First-principles data

| Compound | Space group | System | lab value | Method | Absorption edge at α = 10 μm⁻¹ [eV] | 589 nm reflectivity [%] | n(589 nm) | Extinction coefficient at 589 nm | n(193 nm) | Extinction coefficient at 193 nm |
|---|---|---|---|---|---|---|---|---|---|---|
| SeO₂ | Pmc2₁ | biaxial ε_∥ = +1%, (010) plane | unstrained SeO2 (P42/mbc): refractive index = 1.76 (at 589 nm) | r2SCAN+D3(BJ) | 4.426 | 13.53 | 2.164 | 0.000 | 2.169 | 1.447 |
| PdTeO3 | P21/m | +2% biaxial strain in the (001) plane, other dimensions held | - | evGW0@PBEsol | 2.996 | 17.68 | 2.451 | 0.002 | 2.183 | 1.191 |
| epsilon-MoO₃ | - | +1.5% [100]/[010] shear strain | unstrained MoO3 (Pnma): refractive index = 2.3 | HSE06 hybrid DFT | 4.317 | 17.36 | 2.429 | 0.000 | 1.895 | 1.750 |
| YbI₂ | Pnnm | +5.4% [001]/[100] shear strain | - | DFT (PBEsol) | 4.384 | 14.54 | 2.232 | 0.000 | 2.072 | 1.765 |